PBE0 gives C$_{16}$H$_{10}$ZnN$_{4}$O$_{2}$ [P$\bar{1}$, #2] a calculated smallest direct gap of 4.227 eV.
PBEsol+D3 predicts that Rb2CdPb [Cmcm] (remark: doubtful: the gap is so narrow that the bands may be crossed or inverted) has a calculated smallest direct gap of 0.300 eV.
revPBE0 gives C$_{5}$H$_{4}$N$_{2}$O$_{3}$Se$_{2}$ [P$\bar{1}$, #2] (under 6 GPa) a calculated smallest direct gap of 3.587 eV.
HISS+SOC gives Al$_{6}$ScBAs$_{8}$ [P3m1, #156] a calculated smallest direct gap of 0.980 eV.
mBEEF predicts that RbSeO$_{4}$ [P$\bar{1}$, #2] (with the lattice vectors of KSeO$_{4}$) has a calculated smallest direct gap of 4.172 eV.
DFT-HSE06 gives InGaP$_{2}$ (indium gallium phosphide) [P3m1, #156] a calculated smallest direct gap of 1.460 eV. As measured, Ga0.5In0.5P (alloy, F-43m) has a band gap of 1.85 eV (direct).
DFT-HSE06 predicts that RaSr$_{2}$PdO$_{5}$ (radium strontium palladium oxide) [Immm, #71] (under uniaxial strain of +1.6% in the [010] direction) (remark: doubtful) has a calculated smallest direct gap of 1.439 eV.
GLLB-SC gives Ba3ZnAs2O [P4/mmm] (at 2 GPa) a calculated smallest direct gap of 1.514 eV.